First-principles data

Task: estimate the r²SCAN result for Au diffusion along the coincidence interface of Ir(111) with O-terminated α-quartz SiO2(0001) (matched at 13:4 surface cells, rotated by 13.9°, SiO2 strained by -0.4% and -0.4%) (remark: this method missed its lab check; an idealized interface).
Answer: migration barrier of the pair of substitutional Au and a vacancy on Ir sites (along [-101]) 3.16 eV and migration barrier of the pair of substitutional Au and a vacancy on Ir sites (along [1-21]) 3.16 eV